Compound & Case & Theory & Remark & Cell-specific log10 permeability (mol/(m s Pa), dilute gas, T = 200 °C) & Cell-specific log10 permeability (mol/(m s Pa), dilute gas, T = 400 °C) & Cell-specific log10 permeability (mol/(m s Pa), dilute gas, T = 900 °C) \\
\hline
low-density amorphous form of SiO$_{2}$ & one Cl2 molecule, at one cell's limiting aperture, a ring window of 9 Si and 9 O atoms, centered 2.82 Å from the closest atom of the undeformed glass, nearest contact Cl–O 2.96 Å & transition-state theory on r2SCAN+rVV10 & not checked against measurements; the glass is a bond-switching model; uncertain by an order of magnitude or more; a real film may be far more permeable & -15.2 & -15.3 & -15.2 \\